First-principles data

Compound, Space group, Case, Functional, Remark, Result
orthorhombic Ru₅Si₃, No. 55, dilute B atom occupying a Si lattice site, DFT (r2SCAN), -, heat of solution ΔH_sol at the solubility limit 0.74 eV; volume change -3.4 Å³ per solute atom
polar orthorhombic hafnium dioxide, No. 29, W atom occupying a Hf lattice site, hybrid DFT (HSE06), -, transition level ε(2+/+) measured from the VBM 3.00 eV; transition level ε(2+/+) measured down from the CBM 3.09 eV; transition level ε(+/0) measured from the VBM 3.43 eV; transition level ε(+/0) measured down from the CBM 2.65 eV; transition level ε(0/-) measured from the VBM 4.84 eV; transition level ε(0/-) measured down from the CBM 1.24 eV
orthorhombic Sr₃AlAs₃, No. 64, "vacant As site, Wyckoff position 16g (0.16, 0.2, 0.62), chemical potential limit giving the lowest defect formation energy", r²SCAN+rVV10 with HSE06 band edges, further charges may be stable, formation energy E_f of the defect with charge +3 for a Fermi level at the top of the valence band -0.21 eV; formation energy E_f of the defect with charge +2 for a Fermi level at the top of the valence band -0.18 eV; formation energy E_f of the defect with charge +1 for a Fermi level at the top of the valence band 0.31 eV
LaAlO3, -, "N migration by the interstitial mechanism, rhombohedral, charge -1", hybrid DFT (HSE06), this method missed its lab check, activation energy for 3D migration 1.35 eV